First-principles data

compound  symmetry  theory  electron band mass [m_0]
Cs2Bi2Al2O7  P-3m1, no. 164  r2SCAN meta-GGA  0.79
Na2BaP2  I4/mmm, no. 139  r²SCAN, without spin-orbit coupling  0.45